- wurtzite GaN (0001) slab model (space group P63mc, 6 cation layers, no substrate), 2×2 slab, positive and negative faces covered with NH2⁻ and H⁺, respectively, at 2 per 35 Å² each: r2SCAN+rVV10 (remark: not checked against measurements; includes the effect of the field from its faces' net charge) excess stress per surface in the direction of the 6.37 Å cell edge (positive values tensile) -2.36 N/m, excess stress per surface transverse to the 6.37 Å cell edge (positive values tensile) -1.71 N/m, absolute off-diagonal in-plane component of the excess stress tensor per face, with one axis along the 6.37 Å cell edge 0.51 N/m